Calculated properties

## low-density amorphous InGaZnO4 (5.53 g/cm³), O atom (neighbours Ga at 1.80 Å (which has 4 O), Zn at 1.98 Å (4 O), In at 2.06 Å (3 O); 1.76 Å from the defect) at an O vacancy (charge +1; the missing O was bonded to 3 In and 1 Ga; nearest metals Ga at 2.2 Å, In at 2.3 Å, In at 2.4 Å, In at 2.8 Å and In at 3.0 Å)
LAK on r²SCAN geometries results
remark: not checked against measurements; a learned potential made the glass; this form is never the stable one in HSE06
isotropic ¹⁷O hyperfine coupling: -33.8 MHz
principal ¹⁷O hyperfine value (smallest in size): -21.8 MHz
principal ¹⁷O hyperfine value (middle in size): -22.1 MHz
principal ¹⁷O hyperfine value (largest in size): -57.5 MHz

## amorphous Ga-Zn oxide (Ga:Zn = 1:1), O atom (neighbours Ga at 1.82 Å (which has 3 O), Ga at 1.88 Å (4 O), Zn at 2.04 Å (4 O); 3.07 Å from the defect) at an O vacancy (charge +1; the missing O was bonded to 2 Ga and 1 Zn; nearest metals Ga at 1.9 Å, Zn at 2.2 Å, Ga at 2.9 Å, Ga at 3.0 Å and Ga at 3.6 Å)
HSE06 on r²SCAN geometries results
remark: not checked against measurements; a learned potential made the glass; this form is never the stable one in HSE06
isotropic ¹⁷O hyperfine coupling: -44.6 MHz
principal ¹⁷O hyperfine value (smallest in size): -28.4 MHz
principal ¹⁷O hyperfine value (middle in size): -29.0 MHz
principal ¹⁷O hyperfine value (largest in size): -76.4 MHz

## amorphous Ga2O3, O atom (neighbours Ga at 1.77 Å (which has 4 O), Ga at 1.78 Å (3 O); 3.28 Å from the defect) at an O vacancy (charge +1; the missing O was bonded to 4 Ga; nearest metals Ga at 1.7 Å, Ga at 2.1 Å, Ga at 2.2 Å, Ga at 2.3 Å and Ga at 3.3 Å)
HSE06 on r²SCAN geometries results
remark: not checked against measurements; a learned potential made the glass; this form is never the stable one in HSE06
isotropic ¹⁷O hyperfine coupling: -25.3 MHz
principal ¹⁷O hyperfine value (smallest in size): -15.0 MHz
principal ¹⁷O hyperfine value (middle in size): -16.0 MHz
principal ¹⁷O hyperfine value (largest in size): -44.8 MHz

## a-Ga-Zn-O (cation ratio Ga:Zn = 1:2), O atom (neighbours Ga at 1.88 Å (which has 4 O), Ga at 1.93 Å (5 O), Zn at 1.97 Å (3 O); 3.16 Å from the defect) at an O vacancy (charge +1; the missing O was bonded to 4 Zn; nearest metals Zn at 1.7 Å, Zn at 1.7 Å, Zn at 2.2 Å, Zn at 3.2 Å and Zn at 3.3 Å)
LAK on r²SCAN geometries results
remark: not checked against measurements; a learned potential made the glass; the structure isn't a minimum in HSE06; this form is never the stable one in HSE06
isotropic ¹⁷O hyperfine coupling: -43.3 MHz
principal ¹⁷O hyperfine value (smallest in size): -36.3 MHz
principal ¹⁷O hyperfine value (middle in size): -36.3 MHz
principal ¹⁷O hyperfine value (largest in size): -57.3 MHz